DFT results

- Ca3SiO (Imma), S substituting for O, 1 in 6: LDA (remark: doubtful: it includes the strain energy of another functional's geometry) substitution energy 4.04 eV
- BaCa3La2Nb2O12 (Pm, no. 6): GGA-PBEsol (remark: doubtful: the cell and its end members may not have kept one structure) mixing energy relative to Ba2LaNbO6 and Ca2LaNbO6 in the C2/m structure 16.10 meV atom⁻¹
- D03 Fe3Si: OFR2 density of states N(E) averaged over approximately EF ± 0.4 eV 0.816 states/eV per atom, near-EF spin polarization 8.62 %, maximum spin magnetic moment on a single atom 2.498 Bohr magnetons; vs measured: ordered moment = 2.2 μB (D0_3 (AlFe3 type), for Fe, 0 K, C site)
- RhPt2Pd8 (C2/m, no. 12), (001) surface plane, slab thickness = 11.8 Å: SOGGA density of states N(E) averaged over approximately EF ± 0.2 eV 2.084 states/eV per atom
- Ba3HfTiMnO9 (P3m1, no. 156): GGA-PBEsol formation energy -3.04 eV/atom
- Ti10Mn8FeRu (I4/mmm, no. 139): PET-OMat-S (machine-learned potential) GH 60.11 GPa, aggregate Young's modulus Y (VRH) 160.2 GPa, largest normal-mode wavenumber at the simulation cell's Brillouin-zone center 317.3 cm-1, mixing energy relative to Ti5Mn4Fe and Ti5Mn4Ru in the P4/mmm structure 1.611 meV atom⁻¹, ν (Hill average) 0.332, polycrystalline longitudinal elastic wave velocity vl 5.999 km s⁻¹
- Cs4Au4I3Br9 (Amm2): r²SCAN (remark: doubtful) mixing energy relative to CsAuBr3 and CsAuI3 in the I4/mmm structure -2.115 meV atom⁻¹
- SrMg4 (I4/m, no. 87), (110) surface plane, slab thickness = 10.2 Å: vdW-DF-cx density of states N(E) averaged over approximately EF ± 0.2 eV 0.751 states/eV per atom
- Y3Sc7 (C2/m, no. 12), (010) surface plane, slab thickness = 7.0 Å: HISS (remark: doubtful: it includes the strain energy of another functional's geometry) surface energy per unit area 1.08 J/m^2
- AgAlO2 (P6_3/mmc, no. 194), P at the O position (P_O), on 1 of 16 sublattice sites: SCAN (remark: doubtful: it includes the strain energy of another functional's geometry) substitution energy 6.69 eV
- Ba2Pt6SiAs (R-3m), (11-20) surface, 6.7 Å film: r²SCAN average nearest-neighbour interatomic distance 2.560 Å, film thickness (nucleus to nucleus) 5.587 Å, minimum nearest-neighbour distance 2.374 Å
- beta-HgS (F-43m): PBEsol+D3(BJ) theoretical HOMO-LUMO gap 0.000 eV
- AcIrH6 (R-3m, no. 166), Ce at the Ac position (Ce_Ac), on 1 of 4 sublattice sites: r²SCAN M_tot per cell 1 Bohr magnetons, maximum spin magnetic moment on a single atom 0.989 Bohr magnetons
- Ca2Au4AgAl3 (P-4m2, no. 115), neutral Ca monovacancy (V_Ca), 30 atoms/cell: r²SCAN+rVV10 density of states N(E) averaged over approximately EF ± 0.4 eV 0.394 states/eV per atom
- ScNb2B4 (Immm, no. 71), (010) surface plane, slab thickness = 6.7 Å: HSE theoretical band gap Eg 0.00 eV
- HfCo4Ga3 (P4/mmm, no. 123), Sc at the Hf position (Sc_Hf), on 1 of 4 sublattice sites: r²SCAN lattice parameter along the a axis 4.054 Å, c 6.006 Å, mean distance between the dopant and its 14 nearest neighbours 2.720 Å, volume change per atom -0.280 %
- MgSO4 (I-4, no. 82), (100) surface plane, slab thickness = 5.2 Å: HSE theoretical band gap Eg 7.34 eV
- VPt4SSe9 (P3m1, no. 156), neutral Pt monovacancy (v_Pt) (site 3 of 4), 45 atoms/cell: r²SCAN+D3(BJ) density of states N(E) averaged over approximately EF ± 0.4 eV 0.427 states/eV per atom, near-EF spin polarization 32.65 %, M_tot per cell 3.914 Bohr magnetons, maximum spin magnetic moment on a single atom 1.679 Bohr magnetons
- Ta3Nb2VC6 (P3m1, no. 156), Sc at the Ta position (Sc_Ta) (site 2 of 3), on 1 of 12 sublattice sites: MACE-MPA-0 (machine-learned potential) substitution energy -1.03 eV
- WMo2Ru3 (P-6m2, no. 187), (11-20) surface plane, slab thickness = 5.5 Å: r²SCAN density of states N(E) averaged over approximately EF ± 0.2 eV 0.988 states/eV per atom
- Al3AsSb2 (I-4m2, no. 119): GGA-PBEsol compression modulus 59 GPa
- PbS2, (010) surface slab, thickness ≈ 10 Å: GGA-PBEsol theoretical band gap Eg 0.63 eV
- AgBrCl (Cm), sheet, 3 layers: r²SCAN+D3(BJ) (remark: doubtful) WF 6.53 eV
- Ga8TeSe5S2 (P1, no. 1), neutral Te antisite on the Ga site (Te_Ga) (site 6 of 8), 32-atom simulation cell, with respect to the elemental phases: LDA (remark: doubtful: it includes the strain energy of another functional's geometry) E_form 2.57 eV